We ran HSE06 on a Hf vacancy in ordered Hf0.5Zr0.5O2 (Pc, No. 7) (spin state with total moment 0 μB for defect charge -2 and 1 μB for defect charge -3, metastable form of the defect at charge -3) (remark: one charge is never the lowest (negative U)) and found that its transition level above valence band (-2/-3) is 2.17 eV and its transition level below conduction band (-2/-3) is 3.45 eV.
We ran rev-vdW-DF2 on Si_S point defect in suspended monolayer 1T-ZrS2 (remark: a shallow level, mostly set by the cell's size; depends on the cell's size; such values missed their lab check) and found that its transition level above valence band (+2/+1) is 0.65 eV, its transition level below conduction band (+2/+1) is 0.49 eV and its transition level relative to the vacuum level (+2/+1) is -5.95 eV.
When a Sc substitutional on B in zinc-blende BP is calculated with G0W0@r2SCAN + r2SCAN relaxation energies (remark: less sure for a partly filled d or f shell; not converged with the cell's size; not checked against measurements), the transition level above valence band (+1/0) is 0.51 eV.
When an extra Sn atom in hydrogenated amorphous silicon carbonitride (SiCN:H) with 21% H (mean over cells' lowest sites) is calculated with r²SCAN (remark: not checked against measurements; the glass is a bond-switching model; the guest binds to a flaw of the glass in some cells), the transition level above valence band (+2/0) is 1.03 eV.
When a Li substitutional on Ga in cubic GaP (total magnetization (μB): 1 for q = -1, 0 for q = -2) is calculated with HSE06, the transition level above valence band (-1/-2) is 0.43 eV and the transition level below conduction band (-1/-2) is 1.83 eV.
We ran DD-r2SCAN on Ca on Al's site next to Y on Al's site in α-Al2O3 (R-3c) (in its lowest form at each charge) (remark: not checked against measurements) and found that its transition level above valence band (0/-1) is 2.19 eV, its pressure coefficient of the transition level's height above the valence band (0/-1) is 2 meV/GPa and its pressure coefficient of the transition level's depth below the conduction band (0/-1) is 48 meV/GPa.
When a Pt substitutional on Zr in monoclinic ZrO2 (P21/c, No. 14) (total magnetization (μB): 2 for q = +2, 1 for q = +1) is calculated with HSE06 (remark: the same atoms are lower as another defect; the host itself traps this carrier about as well), the transition level above valence band (+2/+1) is 0.27 eV and the transition level below conduction band (+2/+1) is 5.02 eV.
When a Re substitutional on Al in ordered Ga0.75Al0.25P (P-43m, No. 215) (alloy with ordered site occupancies) is calculated with r2SCAN with HSE06 band edges (remark: spin-orbit coupling matters here, and is left out; less sure for a partly filled d or f shell), the transition level above valence band (+1/0) is 0.56 eV, the transition level below conduction band (+1/0) is 1.73 eV, the transition level above valence band (0/-1) is 1.89 eV and the transition level below conduction band (0/-1) is 0.40 eV.
We ran G0W0@r2SCAN + r2SCAN relaxation energies on Zr on Si's site in HfSiO4 (I41/amd) (remark: less sure for a partly filled d or f shell; an unsure finite-size correction; the carriers may be the host's own; a charge may not be stable; the host's gap may be too narrow; not converged with the cell's size; not checked against measurements) and found that its transition level above valence band (-2/-4) is 7.61 eV.
We ran DD-r2SCAN on Mg on Ga's site next to a vacancy of Ga in β-Ga2O3 (C2/m) (on the Ga site with 4 O neighbours at a mean 1.84 Å and the Ga site with 4 O neighbours at a mean 1.84 Å, net spin 2 μB at charge +2 and 1 μB at charge +1) (remark: the same atoms are lower as another defect) and found that its transition level above valence band (+2/+1) is 1.39 eV and its transition level below conduction band (+2/+1) is 4.15 eV.
When a vanadium substitutional on Cd in hexagonal CdSe is calculated with DD-RSH-CAM (remark: spin-orbit coupling matters here, and is left out; less sure for a partly filled d or f shell; this method missed its lab check), the transition level above valence band (+1/0) is 1.26 eV and the transition level below conduction band (+1/0) is 0.85 eV.
We ran HSE06 on a Re substitutional on Al in wurtzite AlN (P63mc, No. 186) (spin state with total moment 1 μB for defect charge -1 and 0 μB for defect charge -2, metastable form of the defect at charge -1) and found that its transition level above valence band (-1/-2) is 4.54 eV and its transition level below conduction band (-1/-2) is 1.05 eV.
When Ir on Al's site in InAl3As4 (P-43m) (an ordered alloy) is calculated with G0W0@r2SCAN + r2SCAN relaxation energies (remark: spin-orbit coupling matters here, and is left out; less sure for a partly filled d or f shell; not converged with the cell's size; not checked against measurements), the transition level above valence band (0/-1) is 1.59 eV.
We ran r2SCAN+rVV10 on Pb_Sn point defect in suspended monolayer 1T-SnSe2 (remark: the carrier is lower when delocalised; such values missed their lab check) and found that its transition level above valence band (+2/+1) is -0.28 eV, its transition level below conduction band (+2/+1) is 1.39 eV, its transition level relative to the vacuum level (+2/+1) is -6.62 eV, its transition level above valence band (+1/0) is -0.49 eV, its transition level below conduction band (+1/0) is 1.60 eV and its transition level relative to the vacuum level (+1/0) is -6.83 eV.
We ran DD-r2SCAN on the Zr–vacancy complex (Zr_Si–V_O) in alpha-quartz SiO2 (P3221, No. 154) (lowest-energy structure taken separately for each charge) (remark: not checked against measurements) and found that its transition level above valence band (0/-1) is 8.45 eV, its pressure coefficient of the transition level's height above the valence band (0/-1) is 15 meV/GPa and its pressure coefficient of the transition level's depth below the conduction band (0/-1) is 114 meV/GPa.
When Li on Ga's site next to Sn on Ga's site in wurtzite GaN (P63mc) (in its lowest form at each charge) is calculated with DD-r2SCAN (remark: not checked against measurements), the transition level above valence band (0/-1) is 1.12 eV, the pressure coefficient of the transition level's height above the valence band (0/-1) is -7 meV/GPa and the pressure coefficient of the transition level's depth below the conduction band (0/-1) is 45 meV/GPa.
When the Ga–vacancy complex (Ga_Zn–V_In) in InGaZnO4 (P2/m, No. 10) (with an ordered cation distribution, In sublattice site surrounded by 6 O at 2.19 Å on average, net spin moment 1 μB when the charge is +1 and 2 μB when it is 0, in a metastable geometry when it is +1) is calculated with HISS (remark: may be a broken-symmetry spin state; one charge is never the lowest (negative U); the same atoms are lower as another defect; this method missed its lab check), the transition level above valence band (+1/0) is 1.13 eV and the transition level below conduction band (+1/0) is 2.91 eV.
We ran dielectric-dependent range-separated hybrid r2SCAN on N adatom on a freestanding WSi2N4 monolayer (remark: an unsure charge correction; a charge is only barely stable; such values missed their lab check) and found that its transition level above valence band (-1/-2) is 3.15 eV, its transition level below conduction band (-1/-2) is 0.11 eV and its transition level relative to the vacuum level (-1/-2) is -2.65 eV.
When W on Hf's site beside a vacancy of S in free-standing monolayer 1T-HfS2 is calculated with r2SCAN+rVV10+SOC (remark: such values missed their lab check), the transition level above valence band (0/-1) is 1.66 eV, the transition level below conduction band (0/-1) is -0.10 eV and the transition level relative to the vacuum level (0/-1) is -4.98 eV.
We ran r²SCAN on the Cl–vacancy complex (Cl_C–V_Si) in 4H-SiC (at the h site of C and the k site of Si, spin moment 1 μB in charge state 0 and 0 μB in charge state -1) (remark: this method missed its lab check) and found that its transition level above valence band (0/-1) is 1.57 eV and its transition level below conduction band (0/-1) is 1.04 eV.
We ran r²SCAN on a Ti vacancy in anatase (TiO2) (spin state with total moment 2 μB for defect charge 0 and 1 μB for defect charge -1, metastable form of the defect at charge -1) (remark: one charge is never the lowest (negative U); this method missed its lab check) and found that its transition level above valence band (0/-1) is 1.38 eV and its transition level below conduction band (0/-1) is 1.14 eV.
We ran r2SCAN with HSE06 band edges on Ag in an interstitial position in MgAl2O4 spinel (remark: a lower state may be missing; less sure for a partly filled d or f shell; the host's gap may be too narrow) and found that its transition level above valence band (+2/+1) is 1.71 eV, its transition level below conduction band (+2/+1) is 5.47 eV, its transition level above valence band (+1/-1) is 6.42 eV and its transition level below conduction band (+1/-1) is 0.77 eV.
We ran HSE06 on the N–Y complex (N_O–Y_Zr) in zircon-type ZrSiO4 (lowest-energy structure taken separately for each charge) (remark: the pair may not be bound; not checked against measurements) and found that its transition level above valence band (-1/-2) is 2.98 eV, its pressure coefficient of the transition level's height above the valence band (-1/-2) is 9 meV/GPa and its pressure coefficient of the transition level's depth below the conduction band (-1/-2) is 18 meV/GPa.
When a Zn substitutional on Ti in tetragonal SrTiO3 (total magnetization (μB): 0 for q = 0, 1 for q = -1) is calculated with HISS (remark: one charge is never the lowest (negative U); depends on the cell's size; may include a distortion of the host itself; this method missed its lab check), the transition level above valence band (0/-1) is 1.71 eV and the transition level below conduction band (0/-1) is 2.34 eV.